Mo(OH)F4* → MoOF4* + H* on Mo(110) was studied in rev-vdW-DF2, where its O-H bond length in the transition state (breaking bond) equals 1.26 angstrom, its ν_imag of the transition state (magnitude, slab frozen) equals 1434 cm-1, its net Bader charge of the adsorbate at the transition state equals -1.58 e and its ZPE correction to E_a,fwd equals -0.20 eV. Within r2SCAN+rVV10, the reaction Ga(CH3)* + 2 F* → Ga vacancy + GaF2(CH3)(g) at a top Ga atom (originally bonded to 6 F) on GaF3(01-12) surface at a six-coordinate site (surface area of 2.01 nm² per cell) (remark: not checked against measurements; a state may be metastable) is found to have a desorption energy (E_des) of the etch product of 4.34 eV. cyclo[C(C(C)(CH))CHCHC(CH2)CHCH]_ad + O_ad → cyclo[C(C(C)2)CHCHC(CH2)CHCH]_ad + OH_ad on the (0001) surface of Ru was studied in r2SCAN+rVV10//rev-vdW-DF2 (remark: not checked against measurements), where its ΔE of reaction with adsorbates at infinite separation equals 0.66 eV. The Al(Si)–C(Si) complex in β-Si3N4 (charge 0, spin 1/2, about C1 symmetry, nucleus: N with 3 Si at 1.74 to 1.75 Å, 2.82 Å from the atom with the most spin) was studied in HSE, where its integrated p spin density inside the atomic PAW sphere equals 0.037 electrons. the Σ9 (114)[1-10] symmetric tilt grain boundary in bcc W (cutoff 450 eV, 34-site bicrystal, shortest transverse dimension 4.5 Å, GBs spaced 13 Å, strained in tension along the normal at 0 K with transverse lattice vectors frozen) was studied in RPBE (remark: not checked against measurements; usually a few % past an instability), where its ideal tensile strength (maximum normal stress) equals 31.2 GPa. Within scalar-relativistic r2SCAN, an isolated neutral Ge–Tc atom pair (best candidate found for the electronic ground state) is found to have an energy of the HOMO with the atoms 1.3 Å apart of -3.46 eV, an energy of the HOMO with the atoms 1.4 Å apart of -3.66 eV, an energy of the HOMO with the atoms 1.5 Å apart of -3.63 eV, an energy of the HOMO with the atoms 1.6 Å apart of -4.28 eV, an energy of the HOMO with the atoms 1.8 Å apart of -4.59 eV and an energy of the HOMO with the atoms 2 Å apart of -4.85 eV. Within transition-state theory on optB88-vdW//r2SCAN+rVV10, the reaction O-H* + RuCpEt(CO)2 → O-RuEt(CO)2* + CpH (RuCpEt(CO)2 = dicarbonyl(cyclopentadienyl)(ethyl)ruthenium) on hydroxylated m-ZrO2(-111) with 4.5 × 10¹⁴ bridging OH/cm² (1.33 nm² slab cell, gas phase at 10 Pa) (remark: r2SCAN+rVV10 missed its lab check on sticking probabilities) is found to have a log10 of net reaction events per site per second at 150 °C, disregarding competing reactions of -7.1, a log10 of net reaction events per site per second at 250 °C, disregarding competing reactions of -5.1, a log10 of net reaction events per site per second at 350 °C, disregarding competing reactions of -3.8 and a log10 of net reaction events per site per second at 450 °C, disregarding competing reactions of -2.9. Within r²SCAN, a Si vacancy near the interface of nitrided SiO2 on 4H-SiC(11-20) (2.2 Å into the 4H-SiC from interface 1) (remark: one site in one model; the defect moves or rebonds away from this site; includes a wider rearrangement of the stack; the same calculation in HSE06 missed its lab check) is found to have an E(+2/+1) − E_V in terms of the 4H-SiC valence band edge of 0.68 eV, an E(+1/0) − E_V in terms of the 4H-SiC valence band edge of 1.37 eV and an E(0/-2) − E_V in terms of the 4H-SiC valence band edge of 1.75 eV. an interstitial metal atom, Tl, in a-SiN:H with hydrogen concentration of 20 at.% (defect charge +2, E_F at mid-gap, mean over cells (lowest-energy site in each)) was studied in r2SCAN+rVV10 on r2SCAN geometries (remark: not checked against measurements; the glass is a bond-switching model; charge or spin leaves the guest in some cells; the guest binds to a flaw of the glass in some cells), where its formation energy with μ_Tl = E(bulk Tl) equals 3.10 eV and its E_sol (ref. free Tl atom) equals 0.74 eV. Within RPBE on rescaled r2SCAN geometries, a freestanding 0.64 nm (100) film of TiN (Fm-3m) (slab of 3 atomic layers, ordered Cl adlayer (5.6 atoms/nm²) on the top surface) is found to have a DOS(E_F) normalised by the number of atoms in the conductor of 0.352 states/(eV atom). the gas-phase abstraction Ni(EtCp)2 + OH → Ni(cyclo[C(CHCH3)CHCHCHCH])(EtCp) + H2O was studied in transition-state theory with Eckart tunneling on ωB97M-V//ωB97X-D3(BJ) (remark: not checked against measurements; overstated, as the saddle lies below the reactants), where its log₁₀ of the rate coefficient in cm³ molecule⁻¹ s⁻¹ at 100 °C in the high-pressure limit equals -13.9, its log₁₀ of the rate coefficient in cm³ molecule⁻¹ s⁻¹ at 200 °C in the high-pressure limit equals -14.0, its log₁₀ of the rate coefficient in cm³ molecule⁻¹ s⁻¹ at 300 °C in the high-pressure limit equals -14.0 and its log₁₀ of the rate coefficient in cm³ molecule⁻¹ s⁻¹ at 400 °C in the high-pressure limit equals -14.0. Within RPBE//rev-vdW-DF2, the reaction HCOOH* → CHOH* + O* on Co(0001) (remark: not checked against measurements) is found to have a ΔE of reaction with adsorbates at infinite separation of 0.30 eV. the splitting of HfF(OH)3⁺ in vacuum into neutral HfF(OH)2 and the OH cation was studied in ωB97M-V//ωB97X-D3(BJ) (remark: not checked against measurements), where its dissociation energy at 0 K equals 7.75 eV. KCu4Se3 (P4/mmm) (at the r2SCAN equilibrium geometry) was studied in HSE, where its ρ₀λ product along a (constant mean free path approximation) equals 24.1 ×10⁻¹⁶ Ω m², its ρλ along the c axis at constant λ equals 115 ×10⁻¹⁶ Ω m² and its resistivity-mean free path product ρλ in the constant-λ approximation (from the orientationally averaged conductivity) equals 32.7 ×10⁻¹⁶ Ω m². Within DFT-LDA, perovskite CaZrO3 ((001) film at +3% biaxial strain, space group Cc, pseudocubic axes a ≤ b) (remark: the same calculation in PBEsol on the r2SCAN+rVV10 structure missed its lab check) is found to have an ε_∞ along a of 4.54, a high-frequency dielectric constant along b of 4.54 and an ε_∞ (E ∥ c) of 4.52. Within HSE06 on r2SCAN geometries, an In atom (bonded to 5 O at 2.09 to 2.27 Å) in amorphous InGaO_x (In/Ga = 3/1) (defect-free quenched configuration #1) (remark: such values missed their lab check, which had only other elements; a learned potential made the glass) is found to have a C_Q (e²qQ/h) of ¹¹⁵In of -188 MHz. The reaction BuSH → SBu* + H* (by S-H scission; BuSH = butanethiol) on OH-terminated amorphous InGaZnO4 (6.9 OH nm⁻²) (1.16 nm² slab cell, gas phase at 10 Pa) was studied in transition-state theory on ωB97M-V//r2SCAN+rVV10 (remark: r2SCAN+rVV10 missed its lab check on sticking probabilities; a lower path may exist; one patch of a glass that a learned potential made; the slab has a lower form; with estimated vibrations), where its log10 of the rate constant from the adsorbed state in s⁻¹ at 250 °C equals 7.3. the gas-phase reaction HfCp2Me2 + HF → HfCp2MeF + CH4 was studied in PBE0-D3(BJ), where its imaginary frequency of the transition state (absolute value) equals 224 cm-1, its breaking F-H bond length in the transition state equals 1.045 angstrom, its breaking Hf-C bond length in the transition state equals 2.399 angstrom, its forming C-H bond length in the transition state equals 1.523 angstrom and its forming Hf-F bond length in the transition state equals 2.562 angstrom. Within rev-vdW-DF2, CCHCHCO(ads) → CHCHC(ads) + CO(ads) on Rh(111) (remark: this method missed its lab check) is found to have an activation barrier relative to the adsorbed reactant of 0.87 eV. the reaction CH2CCHC* → CH2CCC* + H* on Sc/Si-terminated ScSi(010) (axes c < a < b) was studied in RPBE//rev-vdW-DF2 (remark: not checked against measurements), where its ΔE of reaction with adsorbates at infinite separation equals 0.29 eV. Within binary-encounter-Bethe (BEB) theory on Hartree-Fock orbitals with an ωB97M-V threshold, gaseous Hf(MeCp) (name: (methylcyclopentadienyl)hafnium) (remark: not checked against measurements; its ionization threshold is unsure; Hartree-Fock's electronic state may differ from DFT's) is found to have an electron-impact total ionization cross section (TICS) at 50 eV of 18.9 Å², an electron-impact total ionization cross section (TICS) at 70 eV of 19.3 Å², an electron-impact total ionization cross section (TICS) at 100 eV of 18.2 Å², an electron-impact total ionization cross section (TICS) at 200 eV of 14.0 Å², an electron-impact total ionization cross section (TICS) at 500 eV of 8.08 Å² and an electron-impact total ionization cross section (TICS) at 1000 eV of 4.86 Å². adsorbed CH3CHNCH3 on Al-terminated θ-CuAl2(001) was studied in optB88-vdW//rev-vdW-DF2 (remark: the same calculation in rev-vdW-DF2 missed its lab check), where its adsorption energy E_ads (negative = bound) equals -2.24 eV and its formation energy relative to CH4(g), NH3(g) and H2(g) equals 1.17 eV. The C(Si)–H(i) complex in Si-I (N↑ − N↓ equivalent to 1 μB at q = 0 and 0 μB at q = -1) was studied in HISS, where its ΔQ in the one-dimensional configuration coordinate diagram (0/-1) equals 1.34 amu^½ Å and its maximum atomic displacement between charge states 0 and -1 equals 0.17 angstrom. Within r2SCAN with HSE06 band edges, an As(O) center in alpha-quartz SiO2 (using elemental reference phases for the atomic chemical potentials) (remark: not converged with the cell's size; not checked against measurements) is found to have a formation energy with the Fermi level at midgap of 7.15 eV and a stable charge state q at midgap E_F of 0.00 e.